compound, symmetry, case, functional, remark, result
(100) tetragonal hafnium dioxide surface, -, 7.1 Å slab, SevenNet-0 (machine-learned potential), -, surface energy 0.97 J/m2
ZrVWC2, R3m, "(11-20) surface, 4.6 Å film", r2SCAN meta-GGA, -, density of states within about 0.2 eV of the Fermi level 0.477 states/eV per atom
Y3ScO6, R3, "Ca substituting for Y (site 1 of 3), 1 in 9", r2SCAN meta-GGA, -, net spin moment of the cell 1 μB; largest spin moment on one atom 0.184 μB
(010) NbP2V surface, "Imm2, #44", 9.9 Å slab, GGA-PBE, -, density of states within about 0.2 eV of the Fermi level 0.702 states/eV per atom
CN6Ti7, "R-3m, #166", "Zr_Ti center (site 4 of 4), 4.76% Zr doping", GGA-PBEsol, -, density of states within about 0.4 eV of the Fermi level 0.377 states/eV per atom
PdNi2, P-3m1, "(11-20) surface, 5.2 Å film", EAM (force field), -, surface energy 1.79 J/m2
alpha-cristobalite-like CO2, P41212, "(100) surface, 8.2 Å film", DFT-LDA, -, electron affinity 4.72 eV
mackinawite (FeS), P4/nmm, "sheet, 5 layers", r2SCAN+rVV10, doubtful, density of states within about 0.2 eV of the Fermi level 0.485 states/eV per atom
TiSn2GeO8, P-1, -, GGA-PBE, doubtful: it includes the strain energy of another functional's geometry, formation energy -1.90 eV/atom
CoCuNi, "P3m1, #156", -, MACE-MPA-0 (machine-learned potential), -, elastic constant C44 67.72 GPa; Poisson's ratio (Hill average) 0.299; longitudinal speed of sound in a polycrystal 5.596 km/s; transverse speed of sound in a polycrystal 2.998 km/s; elastic Debye temperature 444.7 K
NbNiSi, "F-43m, #216", -, DFT-LDA, -, formation energy -0.45 eV/atom
ordered ZnS0.5Se0.5, "Cm, #8", -, GGA-PBE, -, static dielectric constant 10.2